First-principles data

Task: estimate the r2SCAN result for In2Ni3Ti2 in R-3m.
Answer: shear modulus 54.5 GPa, Young's modulus (Y) 142 GPa, lateral contraction ratio ν 0.31, density 7.59 g cm⁻³, incompressibility K 123 GPa and universal anisotropy 0.08

Task: estimate the r2SCAN+U result for VPO4 in Pnma.
Answer: shear modulus 68.5 GPa, Young's modulus (Y) 172 GPa, lateral contraction ratio ν 0.26, density 3.67 g cm⁻³, incompressibility K 115 GPa and universal anisotropy 0.26

Task: estimate the r2SCAN result for AlCa2Pt2 in Immm.
Answer: shear modulus 39.3 GPa, Young's modulus (Y) 102 GPa, lateral contraction ratio ν 0.30, density 7.78 g cm⁻³, incompressibility K 82.3 GPa and universal anisotropy 0.66

Task: estimate the r2SCAN result for hexagonal PbPt.
Answer: shear modulus 33.8 GPa, Young's modulus (Y) 91.7 GPa, lateral contraction ratio ν 0.36, density 15 g cm⁻³, incompressibility K 106 GPa and universal anisotropy 0.93

Task: estimate the r2SCAN result for Sc2Zr3Al3 in Pm.
Answer: shear modulus 41.8 GPa, Young's modulus (Y) 109 GPa, lateral contraction ratio ν 0.30, density 4.50 g cm⁻³, incompressibility K 89.2 GPa and universal anisotropy 1.9

Q: What does r2SCAN+rVV10 give for La2(C4O4)(SO4)2·4H2O in P21/c?
A: The shear modulus is 18.5 GPa, the Young's modulus (Y) is 49.3 GPa, the lateral contraction ratio ν is 0.33, the density is 3.22 g cm⁻³, the incompressibility K is 42.7 GPa and the universal anisotropy is 1.7.

Q: What does r2SCAN give for TmCr2Si2 in I4/mmm?
A: The shear modulus is 69.3 GPa, the Young's modulus (Y) is 170 GPa, the lateral contraction ratio ν is 0.23, the density is 6.63 g cm⁻³, the incompressibility K is 104 GPa and the universal anisotropy is 0.56.

Task: estimate the r2SCAN result for LaP6Y5 in C2/m.
Answer: shear modulus 60.0 GPa, Young's modulus (Y) 146 GPa, lateral contraction ratio ν 0.22, density 4.48 g cm⁻³, incompressibility K 86.8 GPa and universal anisotropy 0.38

Q: What does r2SCAN give for F6KNaTh in P-3?
A: The shear modulus is 19.8 GPa, the Young's modulus (Y) is 51.8 GPa, the lateral contraction ratio ν is 0.31, the density is 5.03 g cm⁻³, the incompressibility K is 45.2 GPa and the universal anisotropy is 0.18.
Experiment gives it a density of 4.987 g/cm³ (X-ray density, X-ray diffraction).

Task: estimate the r2SCAN result for Gd2Au5Al10Si2 in I4/mmm.
Answer: shear modulus 49.2 GPa, Young's modulus (Y) 129 GPa, lateral contraction ratio ν 0.31, density 7.68 g cm⁻³, incompressibility K 113 GPa and universal anisotropy 0.19

Q: What does r2SCAN give for Hf2NiZn3 in Pmm2?
A: The shear modulus is 62.0 GPa, the Young's modulus (Y) is 160 GPa, the lateral contraction ratio ν is 0.29, the density is 10.6 g cm⁻³, the incompressibility K is 125 GPa and the universal anisotropy is 0.25.

Task: estimate the r2SCAN+U result for MnO24P6Zr4 in R-3.
Answer: shear modulus 45.8 GPa, Young's modulus (Y) 119 GPa, lateral contraction ratio ν 0.30, density 3.30 g cm⁻³, incompressibility K 95.9 GPa and universal anisotropy 0.29